Calculated properties

r2SCAN+rVV10 on rev-vdW-DF2 geometries gives an ordered monolayer of the phosphonic acid C12H27O3P (R-PO(OH)2 → RPO3* + H2, R = dodecyl) on clean Ni(111) (grafting density 3.85 molecules/nm², 1 per simulation cell) (remark: this kind of calculation missed its lab check; such changes were mostly too negative) a change in work function on coating of -0.34 eV.
PBEsol on r2SCAN+rVV10 geometries gives a shorted capacitor of polar (Pca21) ZrO2 (001) between Ti-ended TiN(111) electrodes (8 cation planes thick, rock-salt TiN strained to fit the film, abrupt single-domain model, polarization counted from cubic fluorite, with 1/2 O removed and 1/2 F added for each outermost cation at its top interface, at the bottom electrode) (remark: the same calculation in r2SCAN+rVV10 missed its lab check; a band edge is near the Fermi level in r2SCAN+rVV10, so carriers may spill into the film; electrons in the film probably pin an interface's barrier; includes any change in the interface's bonding) a change in the electron barrier on polarization switching (pointing away from the electrode minus toward it) of 0.48 eV.
non-spin-polarized r2SCAN+rVV10//rev-vdW-DF2 in VASP gives the reaction cyclo[C(CH2CO)CHCHCHCH]* → cyclo[C(CH2C)CHCHCHCH]* + O* on Ir(100) (remark: the same calculation in rev-vdW-DF2 missed its lab check; these minima needn't be the lowest) a forward barrier from the local minimum just before the transition state of 0.883 eV and a reverse barrier from the local minimum just after the transition state of 0.357 eV.
r2SCAN+rVV10 gives the reaction O-AlMeCl* + H2O → O-AlCl(OH)* + CH4 (co-reactant's ligand exchange; following O-H* + AlMe2Cl → O-AlMeCl* + CH4; the grafted Al is bonded to one O and one OH of the surface) on amorphous HfO2 surface with 6.7 OH groups per square nanometer (simulation box cross-sectional area: 1.19 nm2) (remark: one patch of a glass that a learned potential made) a H-C distance at the transition state (a bond that the reaction forms) of 1.31 Å, a Al-O distance at the transition state (a bond that the reaction forms) of 2.67 Å, a O-H distance at the transition state (a bond that the reaction breaks) of 1.33 Å, a Al-C distance at the transition state (a bond that the reaction breaks) of 2.10 Å and a lower bound on the transition state's imaginary frequency of 797 cm-1.
rev-vdW-DF2 predicts that Ni(CH2CHCH2)2(ads) → Ni(CH2CHCH2)(CH2CHCH)(ads) + H(ads) on Si-terminated NiSi2(111) at an H precoverage of 7.8 nm⁻² (slab area 1.15 × 10⁻¹⁴ cm² per cell) (remark: this method missed its lab check on clean surfaces' barriers; the layer rearranges into a higher form than its reference, and a lower one may exist; the barrier may be too high, as the path starts above the reactants' lowest state) has an activation barrier from the adsorbed reactant of 1.74 eV.
r2SCAN gives the bound F–vacancy pair, with the vacancy on the W site, in tungsten carbide in P-6m2, no. 187 (F coordination: 2 W + 6 C) a vibrational energy ħω of F in the fixed host (lowest of three modes) of 46 meV, a vibrational energy ħω of F in the fixed host (middle of three modes) of 56 meV and a vibrational energy ħω of F in the fixed host (highest of three modes) of 78 meV.
ωB97M-V/C-PCM//B3LYP-D4 predicts that the aqueous cleavage of the Zr-O bond of Zr(OH)3-OZr(OH)3 (a cluster model of ZrO2) by HF2⁻ (1 further explicit water, etchant at 1 mol/L, a path on which the metal first binds the new group) (remark: this method missed its lab check; includes the metal's uptake of water; the metal may hold too few waters; with so few waters the separated reactants lie too high, so the etchant seems too reactive; forms with a further bridge, which can be much lower, were left out) has a Gibbs energy of the reactant complex relative to the separated reactants (25 °C) of -12.0 kJ/mol, a Gibbs energy of the first transition state relative to the separated reactants (Zr-F forms, 25 °C) of -4.7 kJ/mol, a Gibbs energy of the first intermediate relative to the separated reactants (with the bond whole and a new group other than water on the metal, 25 °C) of -90.9 kJ/mol, a Gibbs energy of the second transition state relative to the separated reactants (Zr-F forms, 25 °C) of -74.6 kJ/mol, a Gibbs energy of the second intermediate relative to the separated reactants (with the bond whole and a new group other than water on the metal, 25 °C) of -164.9 kJ/mol and a Gibbs energy of the third transition state relative to the separated reactants (H transfer, 25 °C) of -105.5 kJ/mol.
ωB97M-V//ωB97X-D3(BJ) gives gaseous Sc(OAc)3 (name: tris(acetato)scandium) a change in the cation's energy on relaxing from the neutral's geometry (the cation is rearranged) of -1.12 eV.